Simulation summary

According to DFT (r2SCAN), B on Si's site next to B on Si's site in 4H-SiC (P63mc) (4H polytype, charge 0, on the Si site with 4 C at 1.89 to 1.90 Å) (remark: such values missed their lab check) has an initial-state shift in C 1s core-electron binding energy (ΔCEBE) from its perfect-crystal value, for a single atom 1.5 Å from the defect center of 1.47 eV, an initial-state chemical shift of the C 1s binding energy with respect to the defect-free host, averaged over 2 atoms located 2.1 Å from the center of the defect of 0.20 eV, an initial-state chemical shift of the C 1s binding energy with respect to the defect-free host, averaged over 2 atoms located 2.4 Å from the center of the defect of -0.07 eV, an initial-state shift in Si 2p core-electron binding energy (ΔCEBE) from its perfect-crystal value, for a single atom 2.4 Å from the defect center of -0.08 eV, an initial-state shift in Si 2p core-electron binding energy (ΔCEBE) from its perfect-crystal value, for a single atom 2.5 Å from the defect center of 0.09 eV and an initial-state shift in C 1s core-electron binding energy (ΔCEBE) from its perfect-crystal value, for a single atom 3.0 Å from the defect center of 0.31 eV.